formula, system, method, remark, result
Zn(C2H5)2 adsorbed on Pt(111), -, rev-vdW-DF2, "some starts fell apart, so it may be short-lived", "adsorption zero-point energy difference, adsorbed minus free state -0.02 eV; Bader net charge Q_ads 0.53 e; ΔΦ upon adsorption (1 adsorbate per 1.29 nm²) -0.89 eV; upper end of the adsorbate's harmonic vibrational spectrum 3046 cm-1"
SiF3CH3/Ti5Si3(0001) with mixed Si/Ti termination, -, rev-vdW-DF2, the program warned about an electronic state, "adsorption zero-point energy difference, adsorbed minus free state -0.02 eV; Bader net charge Q_ads -1.18 e; ΔΦ upon adsorption (1 adsorbate per 1.44 nm²) 0.01 eV; upper end of the adsorbate's harmonic vibrational spectrum 3056 cm-1"
HN(CH3)2 adsorbed on Al/Cu-terminated η2-CuAl(001) (axes b < c < a), -, rev-vdW-DF2, -, "adsorption zero-point energy difference, adsorbed minus free state 0.07 eV; Bader net charge Q_ads -0.12 e; ΔΦ upon adsorption (1 adsorbate per 1.23 nm²) -0.74 eV; upper end of the adsorbate's harmonic vibrational spectrum 3191 cm-1"
Al(Me-amd)Cl2 adsorbed on Al/Cu-terminated θ-CuAl2(101), "Me-amd: N,N'-dimethylacetamidinate", rev-vdW-DF2, "some starts fell apart, so it may be short-lived", "adsorption zero-point energy difference, adsorbed minus free state 0.03 eV; Bader net charge Q_ads -0.40 e; ΔΦ upon adsorption (1 adsorbate per 1.41 nm²) -0.47 eV; upper end of the adsorbate's harmonic vibrational spectrum 3075 cm-1"
SiCl2/Rh(100) adsorption system, -, rev-vdW-DF2, "some starts fell apart, so it may be short-lived", "adsorption zero-point energy difference, adsorbed minus free state 0.04 eV; Bader net charge Q_ads 0.36 e; ΔΦ upon adsorption (1 adsorbate per 1.16 nm²) -0.04 eV; upper end of the adsorbate's harmonic vibrational spectrum 559 cm-1"